Q: What does r²SCAN+SOC give for Y-site Ta in orthorhombic YSc4Hf in Amm2, no. 38 (substituted fraction x = 1/6) (remark: doubtful: it includes the strain energy of another functional's geometry)?
A: The substitution energy E_sub is 0.6 eV.

Q: What does GGA-PBEsol give for trigonal KRuTeO6 in P312, no. 149 (remark: not the ground state)?
A: The computed energy band gap is 0.0 eV.

Task: estimate the BEEF-vdW result for orthorhombic Ti2RuCoSi2 in Pmn2_1, no. 31.
Answer: computed energy band gap 0.0 eV

Q: What does N12 give for Al-site Ag in cubic AlN (aluminum nitride) in F-43m, no. 216 (substituted fraction x = 1/27)?
A: The substitution energy E_sub is 7.5 eV.